Computed values

When the gas-phase reaction Ir(EtCp)(chd) → Ir(EtCp) + chd (chd: 1,3-cyclohexadiene) is calculated with ωB97M-V//PBE0-D3(BJ) (remark: not checked against measurements), the reaction enthalpy at 298 K is 454.4 kJ/mol. When an O atom (neighbours Ga at 1.82 Å (which has 4 O), Zn at 1.87 Å (4 O), Ga at 1.88 Å (3 O); 3.06 Å from the defect) at an O vacancy (charge 0; the missing O was bonded to 3 Ga; nearest metals Ga at 1.4 Å, Ga at 1.7 Å, Ga at 1.9 Å, Zn at 3.5 Å and Zn at 3.5 Å) in a-InGaZnO (In:Ga:Zn = 1:3:2) is calculated with r²SCAN with half a core hole (remark: such values missed their lab check; a learned potential made the glass), the shift of the onset of the O K-edge absorption (relative to the same atom without the defect) is -0.76 eV and the shift of the centroid of the O K-edge absorption (relative to the same atom without the defect) is -0.01 eV. We ran B3LYP-D4/C-PCM with no outer waters on [FeF6]3− in water (octahedral, S = 5/2) and found that its highest harmonic wavenumber is 451 cm-1. When gaseous Ta(OEt)3⁻ (doublet, anion of: triethoxotantalum) is calculated with ωB97X-D3(BJ) (remark: the ion is at best metastable), the shortest Ta-O distance (center to ligand) is 1.922 Å, the longest Ta-O distance (center to ligand) is 1.985 Å, the smallest O-Ta-O angle is 101 degrees and the largest O-Ta-O angle is 155 degrees.